Computed values

Task: estimate the r2SCAN+U result for tetragonal MgMnInO4 [P4122].
Answer: gap slope with pressure -6.4 meV/GPa, calculated gap slope with log volume 0.99 eV, calculated least direct gap slope with log volume 0.78 eV, log moment slope with log volume 0.20 and hydrostatic bulk modulus 156 GPa